Relaxed structures from a DFT study of W substituting for Ti at the coincidence interface of C54 TiSi2(001) with bcc Ta(110)

They can include metastable forms and reference structures, such as a clean host or a free molecule. Learned potentials proposed many of the starting structures, and made any amorphous part.

A periodic cell (Si72Ta60Ti35W), relaxed in r2SCAN with the first 33 atoms held:
168
Lattice="7.1153 4.1324 0 -7.2 12.3972 0 -0.6965 -0.1469 22.2986" pbc="T T T"
Ta 2.035 4.507 18.835
Ta 0.564 1.54 19.219
Ta -2.115 6.433 19.221
Ta 0.659 7.025 19.24
Ta 3.507 7.469 19.218
Ta -0.79 9.544 19.167
Ta -2.353 11.867 19.162
Ta -3.794 14.383 19.241
Ta -1.022 14.981 19.207
Ta -0.773 4.052 19.287
Ta 4.842 4.965 19.277
Ta -3.633 8.828 19.296
Ta 0.491 12.584 19.294
Ta 2.095 10.055 19.424
Ta -5.242 11.346 19.424
Si 4.44 3.232 21.324
Si -0.367 5.791 21.334
Si -2.848 10.268 21.32
Si -0.292 11.151 21.319
Si 2.057 1.671 21.457
Si -0.278 2.968 21.527
Ti 2.036 4.512 21.451
Si 4.355 6.055 21.519
Si -3.042 7.256 21.472
Si 2.013 7.353 21.452
Si -0.079 14.169 21.454
Ti -0.282 0.277 21.595
Ti -2.762 4.611 21.595
Ti -0.439 8.493 21.567
Ti -2.695 12.928 21.564
Ti -5.122 8.642 21.68
Si 1.973 9.988 21.915
Si -5.097 11.433 21.916
Si 3.978 3.995 1.298
Si 1.485 5.323 1.292
Ti -0.861 6.706 1.331
Si -0.801 12.272 1.349
Ti -0.873 15.015 1.31
Ti 1.573 2.572 1.391
Si -0.776 3.965 1.382
Si 6.238 5.365 1.367
Ti 3.888 6.748 1.392
Si 1.534 8.113 1.374
Si -0.928 9.445 1.367
Si -3.271 13.605 1.378
Si -3.206 8.121 1.487
Si 3.902 9.458 1.52
Ti -3.159 10.838 1.528
Ti 1.427 10.877 1.519
Si -5.635 12.266 1.517
Si 1.466 13.596 1.469
Ti -0.844 2.595 3.546
Ti 3.921 2.612 3.511
Si 1.577 4.005 3.491
Si 6.324 3.993 3.493
Si -0.898 5.328 3.531
Si 3.857 5.32 3.49
Ti 1.521 6.705 3.489
Si -0.828 8.124 3.516
Ti -0.853 10.869 3.526
Si -0.901 13.618 3.478
Si 1.513 1.235 3.58
Ti -3.212 6.718 3.613
Si 3.936 8.107 3.592
Si 1.492 9.426 3.568
Si -3.245 9.452 3.638
Ti -5.603 10.858 3.596
Si -3.211 12.28 3.573
Si 1.564 12.261 3.592
Ti 0.344 4.627 5.639
Ti 5.088 4.679 5.628
Si 2.738 6.053 5.632
Si 0.314 7.42 5.611
Si -6.872 11.595 5.638
Ti 0.305 12.936 5.645
Si -2.056 14.264 5.605
Si 0.381 1.937 5.704
Si -2.081 3.269 5.723
Si 2.672 3.261 5.655
Si -4.442 7.415 5.696
Ti 2.705 8.787 5.723
Si -4.376 10.2 5.72
Si 0.371 10.206 5.66
Si -2.091 11.518 5.695
Ti -4.453 12.922 5.675
Si -1.974 6.03 5.792
Ti -2.019 8.768 5.765
Si 5.086 3.226 7.65
Si 0.289 6.064 7.62
Si 0.344 14.365 7.677
Si 2.78 1.919 7.806
Ti 2.589 4.675 7.798
Si 5.083 6.025 7.808
Si 2.582 7.319 7.84
Ti -4.289 8.786 7.815
Ti 0.374 8.86 7.781
Si 2.754 10.256 7.814
Si -4.471 11.554 7.845
Si 0.319 11.569 7.794
Ti -2.068 12.946 7.839
Ti 0.368 0.522 7.85
Si 0.226 3.262 7.898
Si -1.922 10.231 7.894
Ti -2.126 4.633 8.015
Si -1.97 7.33 8.041
Si 3.993 3.871 9.616
Si -5.675 9.559 9.645
Ti 0.612 7.029 9.848
Si 2.711 8.784 9.827
W -0.896 14.98 9.816
Ti 1.49 2.301 9.93
Ti -3.16 11.083 9.949
Ti 3.848 6.521 9.974
Ti 1.543 11.051 9.95
Si 6.137 5.192 10.066
Si -5.702 12.052 10.121
Si -0.716 12.37 10.054
Si -3.192 13.751 10.116
Si -0.847 3.881 10.233
Si -0.661 9.457 10.197
Si -1.92 6.24 10.311
Si 1.855 4.769 10.45
Si -3.496 8.568 10.365
Ta 4.121 3.536 12.107
Ta -5.824 9.842 12.136
Ta -2.935 4.813 12.187
Ta 1.317 8.593 12.154
Ta -4.444 12.886 12.242
Ta -1.48 2.386 12.279
Ta -0.117 5.51 12.263
Ta -1.463 7.91 12.253
Ta -0.187 11.008 12.261
Ta -7.283 12.312 12.3
Ta -1.62 13.456 12.297
Ta -4.352 7.291 12.4
Ta -2.994 10.296 12.443
Ta 1.309 3.075 12.454
Ta 2.717 6.105 12.456
Ta 0.6 1.419 14.633
Ta -0.806 3.964 14.611
Ta 2.05 4.508 14.619
Ta 4.88 5.04 14.57
Ta -2.227 6.417 14.597
Ta 0.61 7.036 14.575
Ta 3.502 7.598 14.615
Ta -0.838 9.469 14.618
Ta 1.983 10.011 14.63
Ta -5.17 11.347 14.597
Ta -2.311 11.941 14.631
Ta 0.558 12.488 14.6
Ta -3.736 14.398 14.562
Ta -0.906 14.953 14.609
Ta -3.718 8.892 14.655
Ta 2.794 6.085 16.85
Ta -1.512 2.432 16.921
Ta 1.296 2.925 16.86
Ta 4.179 3.512 16.868
Ta -2.926 4.934 16.909
Ta -0.109 5.5 16.884
Ta -1.52 7.947 16.896
Ta 1.329 8.564 16.92
Ta -3.028 10.405 16.914
Ta -0.129 11.004 16.914
Ta -7.31 12.332 16.898
Ta -4.473 12.843 16.92
Ta -1.62 13.45 16.883
Ta -4.409 7.393 16.965
Ta -5.857 9.87 16.956

A periodic cell (Si72Ta60Ti35W), relaxed in r2SCAN with the first 33 atoms held:
168
Lattice="7.1153 4.1324 0 -7.2 12.3972 0 -0.6965 -0.1469 22.2986" pbc="T T T"
Ta 2.035 4.507 18.835
Ta 0.564 1.54 19.219
Ta -2.115 6.433 19.221
Ta 0.659 7.025 19.24
Ta 3.507 7.469 19.218
Ta -0.79 9.544 19.167
Ta -2.353 11.867 19.162
Ta -3.794 14.383 19.241
Ta -1.022 14.981 19.207
Ta -0.773 4.052 19.287
Ta 4.842 4.965 19.277
Ta -3.633 8.828 19.296
Ta 0.491 12.584 19.294
Ta 2.095 10.055 19.424
Ta -5.242 11.346 19.424
Si 4.44 3.232 21.324
Si -0.367 5.791 21.334
Si -2.848 10.268 21.32
Si -0.292 11.151 21.319
Si 2.057 1.671 21.457
Si -0.278 2.968 21.527
Ti 2.036 4.512 21.451
Si 4.355 6.055 21.519
Si -3.042 7.256 21.472
Si 2.013 7.353 21.452
Si -0.079 14.169 21.454
Ti -0.282 0.277 21.595
Ti -2.762 4.611 21.595
Ti -0.439 8.493 21.567
Ti -2.695 12.928 21.564
Ti -5.122 8.642 21.68
Si 1.973 9.988 21.915
Si -5.097 11.433 21.916
Si 3.974 3.998 1.303
Si 1.48 5.32 1.297
Ti -0.866 6.705 1.333
Ti -0.878 15.018 1.312
Ti 1.57 2.574 1.399
Si -0.779 3.961 1.384
Si 6.233 5.363 1.37
Ti 3.883 6.745 1.391
Si 1.529 8.109 1.371
Si -0.933 9.448 1.362
Si -0.807 12.275 1.355
Si -3.273 13.608 1.381
Si -3.213 8.123 1.484
Si 3.9 9.453 1.516
Ti -3.164 10.843 1.53
Ti 1.423 10.877 1.517
Si -5.638 12.27 1.519
Si 1.461 13.597 1.466
Ti -0.852 2.592 3.549
Ti 3.908 2.617 3.518
Si 1.567 4.007 3.507
Si 6.317 3.994 3.5
Si -0.907 5.321 3.532
Si 3.84 5.322 3.495
Ti 1.511 6.709 3.491
Si -0.844 8.127 3.51
Ti -0.876 10.868 3.522
Si -0.916 13.62 3.482
Si 1.505 1.233 3.592
Ti -3.229 6.715 3.595
Si 3.926 8.103 3.585
Si 1.48 9.422 3.554
Si -3.266 9.453 3.631
Ti -5.617 10.859 3.595
Si -3.227 12.284 3.583
Si 1.553 12.264 3.589
Ti 5.073 4.683 5.631
Si 2.717 6.075 5.649
Si 0.279 7.38 5.615
Si 0.376 10.242 5.634
Si -6.88 11.589 5.648
Ti 0.299 12.942 5.643
Si -2.066 14.274 5.615
Si 0.369 1.937 5.719
Si -2.087 3.273 5.713
Si 2.667 3.27 5.67
Ti 0.33 4.643 5.661
Si -4.451 7.406 5.682
Ti 2.682 8.794 5.711
Si -4.397 10.201 5.719
Si -2.099 11.524 5.707
Ti -4.46 12.926 5.705
Si -1.989 6.04 5.764
Ti -2.03 8.771 5.75
Si 5.128 3.234 7.653
Si 0.251 6.079 7.671
W 0.309 8.859 7.699
Si 0.284 14.355 7.683
Si 2.741 1.926 7.84
Ti 2.533 4.703 7.804
Si 5.048 6.034 7.808
Ti -4.268 8.77 7.798
Si 2.687 10.214 7.817
Si 0.306 11.56 7.781
Ti 0.344 0.52 7.87
Si 0.192 3.263 7.904
Si 2.562 7.392 7.862
Si -1.921 10.21 7.895
Si -4.459 11.55 7.874
Ti -2.072 12.953 7.856
Ti -2.159 4.635 7.98
Si -1.979 7.345 8.011
Si 3.962 3.856 9.574
Si -5.65 9.573 9.603
Ti 0.769 7.109 9.857
Si 2.896 8.895 9.91
Ti 1.546 11.034 9.925
Ti -0.906 14.974 9.856
Ti 1.418 2.312 9.953
Ti 3.808 6.551 9.971
Ti -3.115 11.061 9.964
Si 6.048 5.199 10.09
Si -0.577 9.426 10.143
Si -5.638 12.026 10.135
Si -0.651 12.352 10.059
Si -3.265 13.764 10.131
Si -0.899 3.83 10.204
Si -1.788 6.188 10.25
Si -3.508 8.547 10.356
Si 1.881 4.773 10.461
Ta 4.178 3.555 12.077
Ta -5.856 9.807 12.1
Ta -2.857 4.824 12.23
Ta -0.074 5.5 12.245
Ta -1.435 7.895 12.196
Ta 1.378 8.588 12.153
Ta -0.176 10.964 12.248
Ta -1.455 2.401 12.306
Ta -7.252 12.334 12.282
Ta -4.437 12.87 12.267
Ta -1.637 13.408 12.273
Ta -4.336 7.263 12.392
Ta 1.358 3.075 12.48
Ta 2.748 6.112 12.468
Ta -3.013 10.264 12.457
Ta 0.616 1.403 14.637
Ta -0.775 3.967 14.619
Ta 2.079 4.506 14.624
Ta 4.904 5.033 14.574
Ta -2.199 6.428 14.589
Ta 0.633 7.032 14.575
Ta 3.53 7.596 14.636
Ta -3.714 8.879 14.648
Ta -0.827 9.459 14.599
Ta 2.003 10.005 14.635
Ta -5.165 11.328 14.594
Ta -2.3 11.933 14.628
Ta 0.564 12.472 14.585
Ta -3.716 14.393 14.563
Ta -0.895 14.94 14.584
Ta -1.499 2.428 16.927
Ta 1.308 2.919 16.862
Ta 4.192 3.507 16.87
Ta -2.912 4.939 16.912
Ta -0.094 5.501 16.887
Ta 2.81 6.083 16.856
Ta -1.508 7.947 16.89
Ta 1.34 8.564 16.92
Ta -3.025 10.401 16.91
Ta -0.127 11.001 16.909
Ta -7.302 12.32 16.893
Ta -4.467 12.836 16.922
Ta -1.614 13.446 16.875
Ta -4.402 7.391 16.964
Ta -5.857 9.861 16.952

A periodic cell (Si72Ta60Ti35W), relaxed in r2SCAN with the first 33 atoms held:
168
Lattice="7.1153 4.1324 0 -7.2 12.3972 0 -0.6965 -0.1469 22.2986" pbc="T T T"
Ta 2.035 4.507 18.835
Ta 0.564 1.54 19.219
Ta -2.115 6.433 19.221
Ta 0.659 7.025 19.24
Ta 3.507 7.469 19.218
Ta -0.79 9.544 19.167
Ta -2.353 11.867 19.162
Ta -3.794 14.383 19.241
Ta -1.022 14.981 19.207
Ta -0.773 4.052 19.287
Ta 4.842 4.965 19.277
Ta -3.633 8.828 19.296
Ta 0.491 12.584 19.294
Ta 2.095 10.055 19.424
Ta -5.242 11.346 19.424
Si 4.44 3.232 21.324
Si -0.367 5.791 21.334
Si -2.848 10.268 21.32
Si -0.292 11.151 21.319
Si 2.057 1.671 21.457
Si -0.278 2.968 21.527
Ti 2.036 4.512 21.451
Si 4.355 6.055 21.519
Si -3.042 7.256 21.472
Si 2.013 7.353 21.452
Si -0.079 14.169 21.454
Ti -0.282 0.277 21.595
Ti -2.762 4.611 21.595
Ti -0.439 8.493 21.567
Ti -2.695 12.928 21.564
Ti -5.122 8.642 21.68
Si 1.973 9.988 21.915
Si -5.097 11.433 21.916
Si 3.977 4.007 1.304
Si 1.483 5.327 1.294
Ti -0.862 6.712 1.332
Ti -0.874 15.025 1.311
Ti 1.574 2.582 1.397
Si -0.775 3.969 1.386
Si 6.235 5.371 1.371
Ti 3.886 6.754 1.394
Si 1.532 8.118 1.373
Si -0.93 9.454 1.364
Si -0.804 12.282 1.353
Si -3.271 13.617 1.379
Si -3.208 8.13 1.486
Si 3.903 9.463 1.52
Ti -3.16 10.85 1.53
Ti 1.425 10.884 1.516
Si -5.634 12.278 1.519
Si 1.465 13.604 1.466
Ti 3.909 2.626 3.516
Si 1.573 4.015 3.504
Si 6.32 4.003 3.502
Si -0.899 5.334 3.535
Si 3.845 5.33 3.5
Ti 1.518 6.715 3.489
Si -0.834 8.131 3.51
Ti -0.865 10.88 3.526
Si -0.915 13.632 3.479
Si 1.505 1.243 3.59
Ti -0.85 2.603 3.554
Ti -3.22 6.727 3.609
Si 3.932 8.115 3.596
Si 1.488 9.436 3.563
Si -3.259 9.464 3.633
Ti -5.616 10.868 3.593
Si -3.227 12.293 3.579
Si 1.554 12.27 3.587
Ti 5.079 4.696 5.637
Si 0.308 7.434 5.606
Si 0.368 10.223 5.647
Si -6.875 11.6 5.65
Ti 0.302 12.965 5.633
Si -2.062 14.293 5.614
Si 0.372 1.946 5.721
Si -2.087 3.286 5.73
Si 2.672 3.284 5.67
Ti 0.336 4.646 5.658
Si 2.725 6.088 5.654
Si -4.445 7.434 5.69
Ti -2.021 8.787 5.743
Ti 2.696 8.808 5.724
Si -4.386 10.221 5.711
Si -2.102 11.542 5.701
Ti -4.458 12.944 5.697
Si -1.975 6.049 5.782
Si 0.273 6.114 7.635
Si 5.132 3.246 7.657
Si 0.294 14.364 7.695
Si 2.744 1.933 7.84
Ti 2.541 4.71 7.813
Si 5.049 6.043 7.824
Ti -4.266 8.797 7.792
Ti 0.37 8.885 7.76
Si 2.774 10.281 7.83
Si 0.272 11.591 7.767
Ti 0.346 0.529 7.873
Si 0.205 3.276 7.908
Si 2.579 7.395 7.872
Si -1.912 10.242 7.879
Si -4.455 11.567 7.858
Ti -2.072 12.967 7.851
Ti -2.144 4.654 8.011
Si -1.999 7.348 8.02
Si 3.969 3.859 9.586
Si -5.633 9.567 9.615
Ti 0.734 7.046 9.859
Si 2.855 8.968 9.921
W 1.5 11.122 9.889
Ti -0.911 14.982 9.863
Ti 1.428 2.314 9.956
Ti 3.808 6.587 9.996
Ti -3.153 11.034 9.951
Si 6.065 5.211 10.088
Si -0.554 9.438 10.145
Si -5.653 12.036 10.132
Si -0.701 12.38 10.063
Si -3.262 13.746 10.13
Si -0.874 3.838 10.221
Si -1.833 6.185 10.29
Si -3.43 8.461 10.263
Si 1.891 4.769 10.471
Ta 4.17 3.535 12.09
Ta 1.386 8.571 12.149
Ta -5.872 9.778 12.101
Ta -1.427 7.899 12.2
Ta -1.445 2.384 12.311
Ta -2.84 4.783 12.255
Ta -0.07 5.495 12.256
Ta -4.324 7.218 12.319
Ta -0.18 10.963 12.254
Ta -7.255 12.316 12.287
Ta -4.437 12.85 12.265
Ta -1.641 13.406 12.281
Ta -3.032 10.226 12.418
Ta 1.362 3.062 12.49
Ta 2.758 6.087 12.489
Ta 0.619 1.39 14.642
Ta -0.774 3.956 14.626
Ta 2.079 4.495 14.631
Ta 4.908 5.02 14.581
Ta -2.205 6.418 14.589
Ta 0.63 7.028 14.577
Ta 3.529 7.586 14.646
Ta -3.712 8.867 14.628
Ta -0.83 9.452 14.599
Ta 2.008 9.995 14.619
Ta -5.165 11.311 14.592
Ta -2.302 11.912 14.614
Ta 0.568 12.455 14.579
Ta -3.715 14.375 14.566
Ta -0.892 14.925 14.591
Ta -1.5 2.422 16.931
Ta 1.308 2.913 16.863
Ta 4.192 3.499 16.872
Ta -2.913 4.936 16.913
Ta -0.094 5.499 16.891
Ta 2.808 6.077 16.861
Ta -1.508 7.946 16.886
Ta 1.342 8.562 16.917
Ta -5.855 9.852 16.947
Ta -3.025 10.393 16.904
Ta -0.125 10.995 16.904
Ta -7.301 12.313 16.895
Ta -4.466 12.828 16.923
Ta -1.616 13.437 16.875
Ta -4.399 7.388 16.954

A periodic cell (Si72Ta60Ti35W), relaxed in r2SCAN with the first 33 atoms held:
168
Lattice="7.1153 4.1324 0 -7.2 12.3972 0 -0.6965 -0.1469 22.2986" pbc="T T T"
Ta 2.035 4.507 18.835
Ta 0.564 1.54 19.219
Ta -2.115 6.433 19.221
Ta 0.659 7.025 19.24
Ta 3.507 7.469 19.218
Ta -0.79 9.544 19.167
Ta -2.353 11.867 19.162
Ta -3.794 14.383 19.241
Ta -1.022 14.981 19.207
Ta -0.773 4.052 19.287
Ta 4.842 4.965 19.277
Ta -3.633 8.828 19.296
Ta 0.491 12.584 19.294
Ta 2.095 10.055 19.424
Ta -5.242 11.346 19.424
Si 4.44 3.232 21.324
Si -0.367 5.791 21.334
Si -2.848 10.268 21.32
Si -0.292 11.151 21.319
Si 2.057 1.671 21.457
Si -0.278 2.968 21.527
Ti 2.036 4.512 21.451
Si 4.355 6.055 21.519
Si -3.042 7.256 21.472
Si 2.013 7.353 21.452
Si -0.079 14.169 21.454
Ti -0.282 0.277 21.595
Ti -2.762 4.611 21.595
Ti -0.439 8.493 21.567
Ti -2.695 12.928 21.564
Ti -5.122 8.642 21.68
Si 1.973 9.988 21.915
Si -5.097 11.433 21.916
Si 3.977 3.999 1.299
Si 1.486 5.322 1.291
Ti -0.86 6.707 1.328
Ti -0.874 15.018 1.311
Ti 1.573 2.574 1.395
Si -0.775 3.966 1.384
Si 6.238 5.367 1.369
Ti 3.889 6.75 1.392
Si 1.534 8.116 1.369
Si -0.929 9.452 1.363
Si -0.802 12.276 1.352
Si -3.272 13.608 1.379
Si -3.206 8.122 1.484
Si 3.903 9.461 1.521
Ti -3.162 10.843 1.533
Ti 1.427 10.882 1.52
Si -5.634 12.269 1.522
Si 1.464 13.602 1.467
Ti 3.919 2.617 3.513
Si 1.576 4.008 3.495
Si 6.324 3.994 3.494
Si -0.897 5.331 3.528
Si 3.856 5.322 3.489
Ti 1.523 6.709 3.484
Si -0.822 8.125 3.502
Ti -0.857 10.873 3.525
Si -0.909 13.621 3.482
Si 1.514 1.234 3.589
Ti -0.843 2.597 3.55
Ti -3.209 6.726 3.614
Si 3.937 8.111 3.592
Si 1.493 9.428 3.562
Si -3.245 9.453 3.638
Ti -5.605 10.856 3.601
Si -3.213 12.29 3.579
Si 1.558 12.272 3.589
Ti 0.336 4.634 5.644
Ti 5.083 4.681 5.627
Si 2.734 6.063 5.631
Si 0.32 7.429 5.601
Si 0.378 10.216 5.647
Si -6.865 11.599 5.638
Si -2.062 14.278 5.615
Si 0.377 1.938 5.717
Si -2.085 3.277 5.725
Si 2.671 3.266 5.659
Si -4.458 7.394 5.691
Ti -2.003 8.786 5.743
Ti 2.705 8.799 5.718
Si -4.352 10.23 5.733
Si -2.088 11.528 5.698
Ti -4.455 12.922 5.699
Ti 0.309 12.943 5.651
Si -1.973 6.048 5.789
Si 0.283 6.084 7.616
Si 5.104 3.243 7.657
Si 0.224 14.384 7.67
Si 2.754 1.932 7.828
Ti 2.547 4.689 7.795
Si 5.056 6.028 7.81
Si 2.574 7.334 7.836
W -4.259 8.77 7.81
Ti 0.371 8.869 7.769
Si 2.771 10.25 7.818
Si 0.339 11.58 7.793
Ti 0.35 0.52 7.864
Si 0.201 3.264 7.902
Si -1.94 10.204 7.884
Si -4.451 11.573 7.866
Ti -2.062 12.95 7.856
Ti -2.139 4.651 8.012
Si -2.002 7.365 8.013
Si 3.965 3.865 9.587
Si -5.706 9.579 9.589
Ti 0.625 7.039 9.838
Si 2.739 8.811 9.838
Ti 1.435 2.3 9.942
Ti 1.54 11.047 9.94
Ti -3.115 11.083 9.943
Ti -0.9 14.988 9.851
Ti 3.815 6.536 9.974
Si 6.06 5.206 10.084
Si -5.638 12.028 10.13
Si -0.659 12.365 10.078
Si -3.248 13.775 10.133
Si -0.893 3.863 10.218
Si -0.654 9.45 10.188
Si -1.909 6.21 10.29
Si -3.547 8.586 10.377
Si 1.856 4.768 10.452
Ta 4.162 3.55 12.086
Ta 1.322 8.577 12.15
Ta -5.836 9.816 12.092
Ta -2.925 4.802 12.202
Ta -1.47 7.893 12.227
Ta -1.477 2.399 12.296
Ta -0.116 5.496 12.252
Ta -0.182 10.98 12.266
Ta -7.255 12.334 12.281
Ta -4.433 12.874 12.26
Ta -1.631 13.431 12.285
Ta -4.354 7.259 12.387
Ta -2.996 10.281 12.435
Ta 1.336 3.073 12.471
Ta 2.719 6.102 12.463
Ta 0.607 1.406 14.635
Ta -0.797 3.961 14.611
Ta 2.063 4.503 14.619
Ta 4.891 5.035 14.57
Ta -2.226 6.416 14.59
Ta 0.611 7.027 14.573
Ta 3.506 7.593 14.623
Ta -3.724 8.882 14.647
Ta -0.844 9.458 14.61
Ta 1.982 10 14.631
Ta -5.167 11.331 14.589
Ta -2.307 11.938 14.632
Ta 0.562 12.48 14.59
Ta -3.723 14.395 14.561
Ta -0.899 14.948 14.589
Ta -1.508 2.428 16.923
Ta 1.303 2.92 16.86
Ta 4.185 3.51 16.869
Ta -2.924 4.934 16.909
Ta -0.106 5.497 16.884
Ta 2.798 6.081 16.852
Ta -1.519 7.944 16.892
Ta 1.33 8.56 16.919
Ta -3.029 10.401 16.911
Ta -0.132 11.001 16.911
Ta -7.308 12.324 16.893
Ta -4.47 12.838 16.92
Ta -1.617 13.45 16.878
Ta -4.409 7.39 16.962
Ta -5.858 9.865 16.952

A periodic cell (Si72Ta60Ti35W), relaxed in r2SCAN with the first 33 atoms held:
168
Lattice="7.1153 4.1324 0 -7.2 12.3972 0 -0.6965 -0.1469 22.2986" pbc="T T T"
Ta 2.035 4.507 18.835
Ta 0.564 1.54 19.219
Ta -2.115 6.433 19.221
Ta 0.659 7.025 19.24
Ta 3.507 7.469 19.218
Ta -0.79 9.544 19.167
Ta -2.353 11.867 19.162
Ta -3.794 14.383 19.241
Ta -1.022 14.981 19.207
Ta -0.773 4.052 19.287
Ta 4.842 4.965 19.277
Ta -3.633 8.828 19.296
Ta 0.491 12.584 19.294
Ta 2.095 10.055 19.424
Ta -5.242 11.346 19.424
Si 4.44 3.232 21.324
Si -0.367 5.791 21.334
Si -2.848 10.268 21.32
Si -0.292 11.151 21.319
Si 2.057 1.671 21.457
Si -0.278 2.968 21.527
Ti 2.036 4.512 21.451
Si 4.355 6.055 21.519
Si -3.042 7.256 21.472
Si 2.013 7.353 21.452
Si -0.079 14.169 21.454
Ti -0.282 0.277 21.595
Ti -2.762 4.611 21.595
Ti -0.439 8.493 21.567
Ti -2.695 12.928 21.564
Ti -5.122 8.642 21.68
Si 1.973 9.988 21.915
Si -5.097 11.433 21.916
Si 3.977 3.993 1.299
Si 1.485 5.319 1.294
Ti -0.862 6.705 1.333
Ti -0.875 15.012 1.311
Ti 1.572 2.57 1.395
Si -0.777 3.96 1.383
Si 6.236 5.36 1.369
Ti 3.886 6.745 1.39
Si 1.531 8.112 1.374
Si -0.929 9.445 1.37
Si -0.802 12.271 1.354
Si -3.272 13.602 1.381
Si -3.207 8.123 1.487
Si 3.902 9.457 1.518
Ti -3.161 10.839 1.532
Ti 1.426 10.876 1.519
Si -5.636 12.263 1.519
Si 1.463 13.594 1.47
Ti -0.843 2.589 3.546
Ti 3.921 2.611 3.512
Si 1.576 4.002 3.499
Si 6.329 3.988 3.497
Si -0.896 5.322 3.531
Si 3.856 5.315 3.486
Ti 1.52 6.703 3.489
Si -0.83 8.122 3.518
Ti -0.859 10.868 3.532
Si -0.905 13.616 3.486
Si 1.518 1.228 3.587
Ti -3.215 6.716 3.606
Si 3.933 8.104 3.584
Si 1.488 9.425 3.567
Si -3.25 9.452 3.642
Ti -5.603 10.854 3.599
Si -3.213 12.279 3.584
Si 1.562 12.26 3.593
Ti 5.083 4.667 5.622
Si 2.735 6.047 5.633
Si 0.316 7.41 5.616
Si -6.87 11.582 5.649
Si -2.056 14.274 5.617
Si 0.384 1.928 5.712
Si -2.09 3.261 5.711
Si 2.674 3.258 5.657
Ti 0.337 4.631 5.65
Si -4.438 7.409 5.692
Ti 2.706 8.783 5.715
Si -4.381 10.198 5.727
Si 0.37 10.204 5.658
Si -2.089 11.527 5.713
Ti -4.455 12.919 5.699
Ti 0.309 12.936 5.651
Si -1.973 6.03 5.772
Ti -2.018 8.771 5.767
Si 5.131 3.239 7.661
Si 0.276 6.082 7.65
Si 0.294 14.355 7.689
Si 2.752 1.917 7.829
Ti 2.549 4.679 7.793
Si 5.114 6.022 7.794
Si 2.555 7.314 7.836
Ti -4.256 8.771 7.814
Ti 0.383 8.86 7.767
Si 2.758 10.241 7.811
Si 0.334 11.567 7.805
Ti 0.358 0.515 7.867
Si 0.203 3.256 7.887
Si -1.907 10.228 7.904
Si -4.444 11.55 7.872
Ti -2.055 12.957 7.864
Ti -2.15 4.61 7.979
Si -1.983 7.307 8.015
Si 3.952 3.847 9.584
Si -5.654 9.566 9.615
Si 2.813 8.785 9.85
Ti 1.443 2.338 9.941
W 3.857 6.499 9.919
Ti 0.707 7.1 9.864
Ti -0.898 14.978 9.864
Ti 1.561 10.994 9.959
Ti -3.119 11.07 9.969
Si 6.078 5.18 10.09
Si -5.643 12.045 10.133
Si -0.643 12.351 10.077
Si -3.256 13.758 10.133
Si -0.946 3.815 10.168
Si -1.797 6.168 10.232
Si -0.657 9.443 10.192
Si 1.853 4.812 10.417
Si -3.525 8.559 10.375
Ta 4.17 3.562 12.085
Ta -5.855 9.838 12.111
Ta -2.927 4.841 12.188
Ta -0.096 5.488 12.221
Ta -1.477 7.871 12.223
Ta 1.309 8.6 12.18
Ta -1.476 2.416 12.295
Ta -0.192 10.981 12.273
Ta -7.26 12.349 12.287
Ta -4.44 12.883 12.268
Ta -1.639 13.429 12.282
Ta 2.728 6.146 12.421
Ta -4.371 7.3 12.426
Ta 1.358 3.089 12.462
Ta -3.007 10.274 12.46
Ta 0.604 1.419 14.632
Ta -0.796 3.968 14.604
Ta 2.06 4.513 14.61
Ta 4.883 5.05 14.562
Ta -2.223 6.42 14.585
Ta 0.612 7.028 14.57
Ta 3.503 7.604 14.615
Ta -0.848 9.457 14.616
Ta 1.978 10.004 14.643
Ta -5.174 11.346 14.597
Ta -2.311 11.945 14.634
Ta 0.551 12.485 14.598
Ta -3.725 14.409 14.561
Ta -0.906 14.958 14.59
Ta -3.728 8.889 14.658
Ta 2.796 6.086 16.847
Ta -1.51 2.435 16.919
Ta 1.301 2.928 16.857
Ta 4.185 3.518 16.866
Ta -2.925 4.937 16.905
Ta -0.107 5.497 16.877
Ta -1.521 7.941 16.894
Ta 1.329 8.561 16.921
Ta -3.03 10.405 16.914
Ta -0.136 11.004 16.917
Ta -7.31 12.331 16.893
Ta -4.473 12.845 16.922
Ta -1.619 13.455 16.877
Ta -4.413 7.392 16.97
Ta -5.862 9.871 16.956
